Simulation summary

- Zr3MoAl2N2(11-20) slab in P3m1, 4.8 Å film: r2SCAN surface energy 1.8 J/m2
- AuSn4Sb in C2/c, (110) surface, 11.4 Å film: MS-PBEl (remark: doubtful: it includes the strain energy of another functional's geometry) surface energy 0.3 J/m2
- FeCoSn4(100) slab in I422, 6.3 Å film: PET-OMat-S (machine-learned potential) surface energy 0.6 J/m2
- Fe5Rh(100) slab in C2/m, 8.6 Å film: HSE06 (remark: doubtful: it includes the strain energy of another functional's geometry) surface energy 2.0 J/m2
- Fe4CoPt3(100) slab in I4/mmm, 9.4 Å film: PET-OMat-S (machine-learned potential) surface energy 2.2 J/m2
- Ca3Pd2Ag(110) slab in P4/mmm, 7.5 Å film: PET-OMat-S (machine-learned potential) surface energy 0.6 J/m2
- ScZr2Zn6(10-10) slab in P6/mmm, 12.8 Å film: r2SCAN surface energy 1.8 J/m2
- MgBi2O6(001) slab in P42/mnm, 14.7 Å film: HSE06 surface energy 1.5 J/m2
- Zr3MnAl3Si2 in P-62m, (10-10) surface, 17.0 Å film: HSE06 (remark: doubtful: it includes the strain energy of another functional's geometry) surface energy 1.7 J/m2
- MoNiCu2(110) slab in P4mm, 3.7 Å film: PET-OMat-S (machine-learned potential) surface energy 2.0 J/m2
- Y3Ir(010) slab in Pnma, 13.8 Å film: optPBE-vdW (remark: doubtful: it includes the strain energy of another functional's geometry) surface energy 1.0 J/m2
- InAl3P4(010) slab in Cm, 3.9 Å film: HISS (remark: doubtful: it includes the strain energy of another functional's geometry) surface energy 0.7 J/m2
- Ag8Ge(100) slab in I4/mmm, 4.3 Å film: HSE06 (remark: doubtful: it includes the strain energy of another functional's geometry) surface energy 0.9 J/m2
- avogadrite (KBF4) in Pnma, (100) surface, 4.3 Å film: PET-MAD-S 1.6+D3(BJ) (machine-learned potential) surface energy 0.3 J/m2
- CoCu4Al5(010) slab in C2/m, 6.0 Å film: PET-OMat-S (machine-learned potential) surface energy 1.4 J/m2
- YAg8(101) slab in I4/mmm, 7.6 Å film: PET-OMat-S (machine-learned potential) surface energy 0.8 J/m2
- MgIn2(001) slab in C2/c, 13.7 Å film: HSE06 (remark: doubtful: it includes the strain energy of another functional's geometry) surface energy 0.6 J/m2
- V3Si2(100) slab in P4/mbm, 9.5 Å film: PET-MAD-S 1.6 (machine-learned potential) surface energy 2.9 J/m2
- SrCaAuAg in F-43m, (110) surface, 5.2 Å film: HISS (remark: doubtful: it includes the strain energy of another functional's geometry) surface energy 0.4 J/m2
- Y2FeIrGa4(110) slab in Amm2, 8.9 Å film: r2SCAN+rVV10 (remark: not the ground state; doubtful: it includes the strain energy of another functional's geometry) surface energy 1.9 J/m2
- half-Heusler ZrNiBi(110) slab, 6.6 Å film: PBEsol surface energy 1.1 J/m2
- TiPd4 in I4/m, (001) surface, 5.8 Å film: HSE06 (remark: doubtful: it includes the strain energy of another functional's geometry) surface energy 1.6 J/m2
- D022 MoNi3(100) slab, 5.3 Å film: HSE06 (remark: doubtful: it includes the strain energy of another functional's geometry) surface energy 2.8 J/m2
- ZnAlPS(11-20) slab in R3m, 9.6 Å film: r2SCAN+D3(BJ)-ATM surface energy 0.9 J/m2
- fergusonite LuNbO4 in C2/c, (110) surface, 9.3 Å film: MACE-MPA-0 (machine-learned potential) surface energy 1.1 J/m2
- In3Ga2P4Sb(11-20) slab in R3m, 8.2 Å film: r2SCAN+SOC surface energy 0.5 J/m2
- Ba2SrB2O6(100) slab in C2/m, 8.5 Å film: HSE06 surface energy 0.8 J/m2
- CePd2In in P63/mmc, (10-10) surface, 8.0 Å film: PET-OMat-S (machine-learned potential) surface energy 1.1 J/m2
- TaNb2W2Si10(001) slab in Fmmm, 11.4 Å film: vdW-DF2 (remark: doubtful: it includes the strain energy of another functional's geometry) surface energy 1.9 J/m2
- Ca4PtAu in C2/c, (001) surface, 8.2 Å film: SevenNet-0 (machine-learned potential) surface energy 0.4 J/m2
- LaRhGa(10-10) slab in P-62m, 18.4 Å film: r2SCAN+SOC (remark: doubtful: it includes the strain energy of another functional's geometry) surface energy 1.1 J/m2
- TiPd(110) slab in P4/mmm, 21.7 Å film: r2SCAN+rVV10 surface energy 2.3 J/m2